Simulation summary

Cu3SbS4 (P-43m) by PBEsol => bulk modulus 82 GPa
CaMg2Ga2N4 (Cm, #8) by G0W0+BSE => refractive index at 589 nm with excitons 2.492